Calculated properties

compound  symmetry  system  method  result
orthorhombic Na2AgBr3  Immm  on the lattice of Na2AgCl3  PBEsol  static permittivity 6.6
3R-MoSe2  -  -2.4% uniaxial strain along [0001]  PBEsol+DMFT  largest lasting moment of a d shell in the paramagnet 0.013 μB; largest instantaneous moment of a d shell 1.757 μB